First-principles data

TiNbAu8 in P4/m, tetragonal; DFT-r2SCAN; magnetization M 0.1 μ_B/atom
YGaH4F2 in I4/mmm, tetragonal; DFT-PBEsol (remark: doubtful); direction-averaged hole mass mh (harmonic mean) 0.482 m_e
Nb3B2 in P4/mbm; MACE-MPA-0 (machine-learned potential); mean atomic volume 13 Å³/atom
Ca2Ni3Ga in R-3m, rhombohedral; SevenNet-l3i5 (machine-learned potential); elastic stiffness c44 32.35 GPa; isotropic Poisson ratio (VRH) 0.312; longitudinal acoustic velocity (polycrystalline average) 4.967 km s⁻¹; S-wave velocity of the polycrystalline material 2.597 km s⁻¹; Debye temperature from elastic constants 341.3 K